Calculated properties

1. orthorhombic sodium platinum sulfide (Na<sub>2</sub>PtS<sub>2</sub>) (Cmc2<sub>1</sub>, #36): r²SCAN C<sub>11</sub> 155 GPa, C<sub>12</sub> 27.3 GPa, C<sub>13</sub> 25.6 GPa, C<sub>22</sub> 57.4 GPa, C<sub>23</sub> 32.9 GPa, C<sub>33</sub> 54.4 GPa
2. orthorhombic F<sub>2</sub>NP (Cmc2<sub>1</sub>, #36), electron carriers: HSE06 + SOC thermopower S with 1e+18 carriers/cm³ at 900 K -677 uV/K, thermopower S with 1e+19 carriers/cm³ at 900 K -480 uV/K, thermopower S with 1e+20 carriers/cm³ at 900 K -300 uV/K, thermopower S with 1e+21 carriers/cm³ at 900 K -166 uV/K